DFT results

With r2SCAN+rVV10, we obtain for Pb (111) on Mo2C (110) a work of separation W_sep of 2.24 J/m2, a work of adhesion (capped at twice the metal surface energy) of 0.931 J/m2, a contact angle of 0 degrees and a film–substrate separation of 1.91 Å.
With HSE06 with r2SCAN's spin-orbit shift, we obtain for monolayer ZrNBr stacked on monolayer Sb2Te2Se a theoretical energy gap of Sb2Te2Se of 0.762 eV and a theoretical energy gap of ZrNBr of 2.58 eV.